Calculated properties

HISS gives a single N-for-O substitution in an amorphous InGaZnO4 model obtained by cooling at 270 K ps⁻¹ (O site, d(O–Zn) = 1.89, 1.95, 2.10 Å and d(O–In) = 2.17 Å in the defect-free cell) (remark: a learned potential made the glass; not checked against measurements, and a related check on crystals missed; a single hole may be bound too weakly; one site in one model) a donor ionization energy (+/0) of 1.21 eV, a (0/-) defect level below the bottom of the conduction band of 1.54 eV, a (+/0) defect level above the top of the valence band of 2.13 eV and an acceptor ionization energy (0/-) of 1.80 eV.